Computed values

* O8SiSn6 (F-43m): PBEsol static k value 14.2
* NO3Tl (R3m): PBEsol static k value 10.5 [measured: NO3Tl (Pnma): static permittivity = 16.5 (at 400 MHz)]
* As2O7Zn2 (C2/c): PBEsol static k value 9.5
* Al2B3N5 (I-4m2), under an applied pressure of 2 GPa: r²SCAN+D3(BJ) static k value 9.0
* CaMgF4 (I41/a): r2SCAN static k value 17.7
* CaO, under an applied pressure of 4 GPa: LDA static k value 13.8 [measured: CaO (Fm-3m) at ambient pressure: static permittivity = 11.8 (283 K, at 2 MHz)]
* KLuTe2 (R-3m): r2SCAN static k value 11.7
* RbNaMg2As2 (P4mm): PBEsol (remark: doubtful) static k value 15.4
* Cs3KLi2P2 (Pm), [001], [010] shear strain component = +3.38%: PBEsol (remark: doubtful) static k value 15.6
* Ge2N2O (Cc): r²SCAN+D3(BJ)-ATM static k value 7.7
* Li2O (Fm-3m), +4.5% strain applied along the [001] axis: r²SCAN+D4 static k value 7.5 [measured: unstrained Li2O (Fm-3m): static permittivity = 8.8 (polycrystal, 298 K)]
* ClNaO2 (C2/c): r2SCAN static k value 4.5